Simulation summary

r2SCAN meta-GGA predicts that Sr<sub>3</sub>Ir<sub>4</sub>In<sub>4</sub> [#217] has a stiffness matrix element C<sub>11</sub> of 129 GPa, a stiffness matrix element C<sub>12</sub> of 73.8 GPa and a stiffness matrix element C<sub>44</sub> of 44.4 GPa. r2SCAN+rVV10 predicts that K<sub>5</sub>Te<sub>3</sub> [#87] has a stiffness matrix element C<sub>11</sub> of 33.8 GPa, a stiffness matrix element C<sub>12</sub> of 12.0 GPa, a stiffness matrix element C<sub>13</sub> of 9.8 GPa, a stiffness matrix element C<sub>33</sub> of 32.0 GPa, a stiffness matrix element C<sub>44</sub> of 10.0 GPa and a stiffness matrix element C<sub>66</sub> of 14.1 GPa. r2SCAN+rVV10 predicts that La<sub>4</sub>RhTe<sub>2</sub>Se [#10] has a stiffness matrix element C<sub>11</sub> of 84.4 GPa, a stiffness matrix element C<sub>12</sub> of 44.9 GPa, a stiffness matrix element C<sub>13</sub> of 42.0 GPa, a stiffness matrix element C<sub>22</sub> of 104 GPa, a stiffness matrix element C<sub>23</sub> of 51.0 GPa and a stiffness matrix element C<sub>33</sub> of 92.4 GPa. r2SCAN+rVV10 predicts that K2TlGdI6 [C2] has a stiffness matrix element C<sub>11</sub> of 16.9 GPa, a stiffness matrix element C<sub>12</sub> of 6.6 GPa, a stiffness matrix element C<sub>13</sub> of 5.5 GPa, a stiffness matrix element C<sub>22</sub> of 21.2 GPa, a stiffness matrix element C<sub>23</sub> of 7.5 GPa and a stiffness matrix element C<sub>33</sub> of 10.7 GPa. r2SCAN meta-GGA gives Mg<sub>8</sub>PtAg<sub>2</sub> [#12] a stiffness matrix element C<sub>11</sub> of 82.7 GPa, a stiffness matrix element C<sub>12</sub> of 21.2 GPa, a stiffness matrix element C<sub>13</sub> of 36.8 GPa, a stiffness matrix element C<sub>22</sub> of 109 GPa, a stiffness matrix element C<sub>23</sub> of 44.3 GPa and a stiffness matrix element C<sub>33</sub> of 99.4 GPa. r2SCAN meta-GGA gives Nb<sub>2</sub>Sn [#139] a stiffness matrix element C<sub>11</sub> of 244 GPa, a stiffness matrix element C<sub>12</sub> of 123 GPa, a stiffness matrix element C<sub>13</sub> of 109 GPa, a stiffness matrix element C<sub>33</sub> of 291 GPa, a stiffness matrix element C<sub>44</sub> of 89.6 GPa and a stiffness matrix element C<sub>66</sub> of 105 GPa. r2SCAN+rVV10 predicts that strontium dithionate [#146] has a stiffness matrix element C<sub>15</sub> of 0.8 GPa. r2SCAN meta-GGA predicts that Fe<sub>2</sub>RhIr<sub>6</sub> [#2] has a stiffness matrix element C<sub>24</sub> of 8.0 GPa, a stiffness matrix element C<sub>25</sub> of -10.0 GPa, a stiffness matrix element C<sub>26</sub> of -2.0 GPa, a stiffness matrix element C<sub>34</sub> of 8.7 GPa, a stiffness matrix element C<sub>35</sub> of -1.9 GPa and a stiffness matrix element C<sub>36</sub> of -5.6 GPa. r2SCAN meta-GGA gives Ta4Cu3 [P6/mmm] a stiffness matrix element C<sub>11</sub> of 335 GPa, a stiffness matrix element C<sub>12</sub> of 152 GPa, a stiffness matrix element C<sub>13</sub> of 108 GPa, a stiffness matrix element C<sub>33</sub> of 400 GPa and a stiffness matrix element C<sub>44</sub> of 80.3 GPa. r2SCAN meta-GGA predicts that SrCd<sub>2</sub> [#74] has a stiffness matrix element C<sub>44</sub> of 12.5 GPa, a stiffness matrix element C<sub>55</sub> of 19.1 GPa and a stiffness matrix element C<sub>66</sub> of 8.9 GPa. r2SCAN+rVV10 gives AgZnGaSe<sub>3</sub> [#8] a stiffness matrix element C<sub>46</sub> of -7.5 GPa. r2SCAN+U predicts that AgCoPO<sub>4</sub> [#2] has a stiffness matrix element C<sub>44</sub> of 35.6 GPa, a stiffness matrix element C<sub>55</sub> of 27.8 GPa, a stiffness matrix element C<sub>66</sub> of 24.2 GPa, a stiffness matrix element C<sub>14</sub> of 10.1 GPa, a stiffness matrix element C<sub>15</sub> of -11.9 GPa and a stiffness matrix element C<sub>16</sub> of 10.8 GPa.